Simulation summary

Task: estimate the r2SCAN on r2SCAN+rVV10 geometries result for the reaction S-S + NH3 → S-NH2 + H-S of one molecule with one S-S bond in a-GeS<sub>2</sub> (at one 2.06 Å bond picked as typical, with the attacked S bonded to 1 S and 1 Ge, and the leaving S to 1 S and 1 Ge at an angle of 94° to the bond) (remark: the same calculation in r2SCAN+rVV10 missed its lab check on reaction energies; a learned potential made the glass; includes a lasting rearrangement of the glass).
Answer: ΔE<sub>rxn</sub> (vs. free molecule + empty glass, negative = favourable) 0.81 eV

Q: What does r2SCAN + harmonic transition-state theory give for a Ga dangling bond back-bonded to three N atoms near the interface of SiO<sub>2</sub> on the polar faces of Al<sub>0.25</sub>Ga<sub>0.75</sub>N (0.6 Å into the Al0.25Ga0.75N from interface 1, the metal face, (0001), of Al0.25Ga0.75N against SiO2, total charge 0, reaction: among the atoms of Ga-H + H2O, a step that breaks Ga-H and O-H and forms Ga-O and H-H) (remark: one path at one site in one model; a more direct path may be much lower; only H's modes are counted, with one too many at the saddle; no tunnelling; not checked against measurements)?
A: The forward H/D kinetic isotope effect at 125 °C is 1.3 and the forward H/D kinetic isotope effect at 400 °C is 1.1.

Q: What does HSE06 on r2SCAN geometries give for a Ga atom (bonded to 4 O; 3.65 Å from the defect) at an O vacancy (charge 0; the missing O was bonded to 2 Ga and 1 Zn; nearest metals Ga at 1.4 Å, Ga at 1.6 Å, Zn at 2.4 Å, Ga at 3.1 Å and Ga at 3.3 Å) in Ga-Zn-O in the amorphous phase (Ga:Zn at. ratio 2:1) (remark: such values missed their lab check; a learned potential made the glass)?
A: The ⁷¹Ga quadrupole coupling constant (C_Q) is 14.4 MHz.

Task: estimate the r2SCAN on r2SCAN+rVV10 geometries result for an O atom (bonded to C and Al; accepting 2 H bonds from O) of intact adsorbed AlMe2(OiPr) on β-Si<sub>3</sub>N<sub>4</sub>(0001) surface with 6.0 OH and 6.0 NH groups per nm² (coverage 0.67 per nm²) (remark: the surface is metastable, as it has a lower form).
Answer: Q<sub>Bader</sub> of O (ground state) -1.34 e, QTAIM charge of O in the presence of the core hole, including the hole's charge -0.79 e and ΔN<sub>Bader</sub> of the adsorbate (core-hole state minus ground state, overestimates charge transfer) 0.13

Task: estimate the result of a mean-field microkinetic model on r2SCAN+rVV10//rev-vdW-DF2 (worse than guessing on published processes) for thermal ALD of CuAl2 on Al-terminated θ-CuAl2(001) from Cu(hfac)(vtms), then Al(CH3)2Cl, then H2 (doses: 10 Pa for 2 s then 100 Pa for 10 s then 100 Pa for 10 s, with 5 s purges, hfac: hexafluoroacetylacetonate, vtms: vinyltrimethylsilane, SiC5H12) (remark: this model missed its lab check; the model has no sink for the precursor's carbon, so any that stays limits growth; saturation is unsure, as dense layers rebuild the surface; no growth of CuAl2, with solid C favoured; that may be false, as this functional puts deposition too far uphill; not yet steady).
Answer: net Al GPC at 200 °C -0.016 atoms/nm² and net Cu GPC at 200 °C 0.082 atoms/nm²

Task: estimate the PBEsol ΔSCF on HSE06 geometries result for an Al atom (bonded to 4 O at 1.75 to 1.83 Å; 2.4 Å from the defect's centre; 2.3 Å into the amorphous Al2O3 from the interface) at an O vacancy with added 2 H (charge +2; 0.6 Å into the amorphous Al2O3 from the interface) in a stack of amorphous Al<sub>2</sub>O<sub>3</sub> film on a β-Ga<sub>2</sub>O<sub>3</sub>(-201) substrate (remark: atoms' shifts narrowly missed their lab check; one small model of the interface; the glass has partly ordered; atoms move off their sites; the frozen core made Al's shifts 12% off in test molecules).
Answer: ΔBE(Al 2p) vs. the interior mean of defect-free amorphous Al<sub>2</sub>O<sub>3</sub> 1.23 eV, ΔE<sub>init</sub>(Al 2p) relative to the mean binding energy inside defect-free a-Al<sub>2</sub>O<sub>3</sub> 1.33 eV and screening contribution to the Al 2p binding-energy shift with respect to the average inside the a-Al<sub>2</sub>O<sub>3</sub> without the defect -0.10 eV

Q: What does DD-RSH-CAM give for nitrogen in an interstitial position in ordered Ga<sub>0.25</sub>Al<sub>0.75</sub>P in #215 (an ordered alloy) (remark: a lower state may be missing; this method missed its lab check on levels)?
A: The 300 K emission peak width (FWHM) for capture of a VBM hole by the -1 charge state is 0.47 eV.

Q: What does r2SCAN give for the complex formed by a silicon-on-hafnium substitution and a gallium-on-hafnium substitution in ordered Hf<sub>0.5</sub>Zr<sub>0.5</sub>O<sub>2</sub> in #7 (polar orthorhombic phase, Hf and Zr in alternate (001) planes, charge -1, C1 symmetry, local vibrational mode: the 3rd highest of 3) (remark: its lab check passed, but had no case like this)?
A: The isotopic shift Δν in the harmonic approximation (³⁰Si relative to ²⁸Si at the Si atom of the defect) is -10.6 cm-1 and the harmonic wavenumber shift Δν for ¹⁸O-for-¹⁶O substitution at one oxygen atom 1.66 Å from the defect's silicon is -14.0 cm-1.